| formula | symmetry | theory | remark | magnetic moment per atom [μB per atom] |
|---|---|---|---|---|
| CdMoO6Te | P-421m | r2SCAN | - | 0.00 |
| LiMnF4 | C2/m | r2SCAN+rVV10 | - | 0.00 |
| F5FePd | C2/m | r2SCAN+U | - | 0.43 |
| B13C2 | R-3m | r2SCAN | - | 0.00 |
| AsNi6 | R-3 | PBE | - | 0.14 |
| As2NiRbTa | I-4m2 | r2SCAN+rVV10 | - | 0.00 |
| Be2Mn2Pt | I4/mmm | r2SCAN+rVV10 | - | 0.00 |
| LiS2V | R-3m | r2SCAN | - | 0.00 |
| Be7N6Si | Pm | PBE | - | 0.00 |
| Li3Mn2O4 | P-42c | r2SCAN | - | 0.11 |
| Ba2O10RbTa3 | I4mm | r2SCAN | - | 0.00 |
| CoO6Sr3Zn | R-3c | r2SCAN | the magnetic order is undecided | 0.09 |
| H3NiSc | Cmcm | r2SCAN | the magnetic order is undecided | 0.14 |
| CuGe3Na2Y3 | Amm2 | r2SCAN | - | 0.00 |
| BiPd3 | Pm-3m | r2SCAN | - | 0.00 |
| (H3O)Br·H2O | Pmc21 | r2SCAN+rVV10 | - | 0.00 |